Calculated properties

oxygen vacancy with an added hydrogen atom near the interface of orthorhombic Hf0.5Zr0.5O2(100) deposited on amorphous SiO2, orthorhombic Hf0.5Zr0.5O2 side, distance to interface 1 = 3.0 Å; r2SCAN (remark: one site in one model; includes a wider rearrangement of the stack; the same calculation in HSE06 missed its lab check); transition level above valence band of orthorhombic Hf0.5Zr0.5O2 (0/-1): 4.30 eV